Calculated properties

According to r2SCAN+rVV10, the reaction HfCl4 → HfCl3* + Cl* at a full inhibitor layer of phenylphosphonic acid (bound by PhPO3H2 → PC6H6O3* + ½ H2; 4.7 per nm²), less one molecule per cell, on clean Cu(111) surface (1.48 nm² cell) (remark: the inhibitors move aside, over an unknown barrier) has a Bader charge of the reacting Cu atom at the transition state of 0.12 e, a Bader charge of the reacting Hf atom at the transition state of 2.57 e and a Bader charge of the reacting Cl atom at the transition state of -0.58 e.